B3LYP-D4/C-PCM gives the first intermediate in the aqueous cleavage of the Si-Si bond of SiH2(SiH3)-SiH3 (a cluster model of silicon) by NH2O⁻ (3 further explicit waters, etchant at 1 mol/L, associative path; at this point: adduct) a Si(central)–Si(leaving) bond length of 2.350 Å, a Si–O bond distance (new bond) of 1.941 Å and a ∠(new ligand–central atom–leaving group) of 94 deg.

B3LYP-D4/C-PCM gives the first transition state in the aqueous oxidation of the Si-Si bond of SiH(OH)-Si on an edge of a ten-atom cage cut from silicon and capped with H, as on a (100) face (a cluster model of silicon) by H2O2 (3 further explicit waters, etchant at 1 mol/L, multistep oxidation; at this point: Si-O forms and H transfer) a Si(central)–Si(leaving) bond length of 2.354 Å, a modulus of the imaginary frequency ω$_i$ of 340 cm^-1, a bond-forming Si–O distance of 2.005 Å and an angle θ between the incipient bond and the bond to the leaving group (LG) of 90 deg.

B3LYP-D4/C-PCM gives the first intermediate in the aqueous cleavage of the Si-Si bond of Si(SiH3)F2-SiH3 (a cluster model of silicon) by water (helped by HF) (3 further explicit waters, etchant at 1 mol/L, associative path; at this point: adduct) a Si(central)–Si(leaving) bond length of 2.355 Å, a Si–O bond distance (new bond) of 1.713 Å and a ∠(new ligand–central atom–leaving group) of 118 deg.

ωB97X-D3(BJ) predicts that the gas-phase oxidative addition Rh(Me-amd)(CO) + Si2H6 → Rh(Me-amd)(SiH3)2(CO) (Me-amd: N,N'-dimethylacetamidinate) (remark: the bond is only partly broken in the product) has a d(Si–Si) of the cleaved bond in the product of 2.78 Å, a Mayer bond order of the broken Si–Si bond in the product of 0.25, a Rh–Si internuclear separation for the product's new bond of 2.30 Å and a partial charge on the product's rhodium atom (Hirshfeld scheme) of 0.24 e.

B3LYP-D4/C-PCM gives the first transition state in the aqueous oxidation of the Si-Si bond of Si(OH)-Si at a corner of a ten-atom cage cut from silicon and capped with H, as on a (111) face (a cluster model of silicon) by peracetic acid (3 further explicit waters, etchant at 1 mol/L, multistep oxidation; at this point: Si-O forms and 2 H transfers) a Si(central)–Si(leaving) bond length of 2.444 Å, a modulus of the imaginary frequency ω$_i$ of 481 cm^-1, a bond-forming Si–O distance of 2.063 Å and an angle θ between the incipient bond and the bond to the leaving group (LG) of 171 deg.

ωB97X-D3(BJ) gives the addition reaction MoO$_2$Cl$_2$ + Si$_2$H$_6$ → Mo(SiH$_3$O)$_2$Cl$_2$ in the gas phase a d(Si–Si) of the cleaved bond in the product of 5.40 Å, a Mayer bond order of the broken Si–Si bond in the product of 0.00, a Si–O internuclear separation for the product's new bond of 1.67 Å, a Mayer bond index for the Si-O bond formed in the product of 0.99, a partial charge on the product's molybdenum atom (Hirshfeld scheme) of 0.79 e and a Hirshfeld atomic charge of the silicon at the reaction centre in the product of 0.39 e.

B3LYP-D4/C-PCM gives the intermediate in the aqueous oxidation of the Si-Si bond of Si(OH)3-SiH3 (a cluster model of silicon) by HO2⁻ (4 further explicit waters, etchant at 1 mol/L, multistep oxidation; at this point: adduct) a Si(central)–Si(leaving) bond length of 2.380 Å.

B3LYP-D4/C-PCM predicts that the first transition state in the aqueous cleavage of the Si-Si bond of Si(SiH3)3-SiH3 (a cluster model of silicon) by F⁻ (3 further explicit waters, etchant at 1 mol/L, direct path with no adduct; at this point: Si-F forms and Si-Si breaks) has a Si(central)–Si(leaving) bond length of 3.207 Å, a modulus of the imaginary frequency ω$_i$ of 71 cm^-1, a bond-forming Si–F distance of 1.663 Å and an angle θ between the incipient bond and the bond to the leaving group (LG) of 78 deg.

B3LYP-D4/C-PCM gives the intermediate in the aqueous cleavage of the Si-Si bond of Si(SiH3)2(OH)-SiH3 (a cluster model of silicon) by HF with acetic acid (3 further explicit waters, etchant at 1 mol/L, its parts already together, associative path; at this point: adduct) a Si(central)–Si(leaving) bond length of 2.486 Å, a Si–F bond distance (new bond) of 1.819 Å and a ∠(new ligand–central atom–leaving group) of 176 deg.

ωB97X-D3(BJ) predicts that the silylation channel of the gas-phase SiCl$_4$ + SiH$_4$ reaction leading to SiH$_3$SiCl$_3$ + HCl has a Si-Si distance (new bond in the first product) of 2.31 Å, a Si-Si Mayer bond order (new bond in the first product) of 0.94, a Hirshfeld charge q(Si) at the first product's reaction site of 0.26 e, a length of the newly formed H–Cl bond in the second product of 1.28 Å and a Mayer's bond order for the new hydrogen-chlorine bond in the second-listed product of 0.99.

B3LYP-D4/C-PCM gives the second transition state in the aqueous cleavage of the Si-Si bond of SiH2(OH)-Si(OH)3 (a cluster model of silicon) by F⁻ (3 further explicit waters, etchant at 1 mol/L, associative path; at this point: Si-Si breaks) a Si(central)–Si(leaving) bond length of 3.278 Å and a modulus of the imaginary frequency ω$_i$ of 45 cm^-1.

B3LYP-D4/C-PCM predicts that the fourth transition state in the aqueous cleavage of the Si-Si bond of SiH2(OH)-Si(SiH3)2GeH3 (a cluster model of SiGe) by HF2⁻ (3 further explicit waters, etchant at 1 mol/L, associative path; at this point: H transfer) has a Si(central)–Si(leaving) bond length of 4.123 Å and a modulus of the imaginary frequency ω$_i$ of 1048 cm^-1.

B3LYP-D4/C-PCM gives the second intermediate in the aqueous cleavage of the Si-Si bond of SiH(SiH3)F-SiH3 (a cluster model of silicon) by OH⁻ (3 further explicit waters, etchant at 1 mol/L, associative path; at this point: with the bond broken and a new group on the center) a Si(central)–Si(leaving) bond length of 4.099 Å, a Si–O bond distance (new bond) of 1.633 Å and a ∠(new ligand–central atom–leaving group) of 46 deg.

B3LYP-D4/C-PCM predicts that the transition state in the aqueous oxidation of the Si-Si bond of Si(OSiH3)3-SiH3 (a cluster model of silicon under its native oxide) by H2O2 (3 further explicit waters, etchant at 1 mol/L, one-step oxidation; at this point: 2 Si-O bonds form, Si-Si breaks, O-O breaks and 4 H transfers) has a Si(central)–Si(leaving) bond length of 2.456 Å, a modulus of the imaginary frequency ω$_i$ of 490 cm^-1, a bond-forming Si–O distance of 1.737 Å and an angle θ between the incipient bond and the bond to the leaving group (LG) of 71 deg.

B3LYP-D4/C-PCM predicts that the second transition state in the aqueous oxidation of the Si-Si bond of Si(OSiH3)(SiH3)2-SiH3 (a cluster model of silicon under its native oxide) by H2O2 (3 further explicit waters, etchant at 1 mol/L, multistep oxidation; at this point: Si-O forms, Si-Si breaks, O-O breaks and H transfer) has a Si(central)–Si(leaving) bond length of 2.521 Å and a modulus of the imaginary frequency ω$_i$ of 416 cm^-1.

B3LYP-D4/C-PCM predicts that the second intermediate in the aqueous cleavage of the Si-Si bond of SiH2(OH)-Si(GeH3)3 (a cluster model of SiGe) by HF2⁻ (3 further explicit waters, etchant at 1 mol/L, associative path; at this point: with the bond broken and a new group on the center) has a Si(central)–Si(leaving) bond length of 4.773 Å, a Si–F bond distance (new bond) of 1.631 Å and a ∠(new ligand–central atom–leaving group) of 145 deg.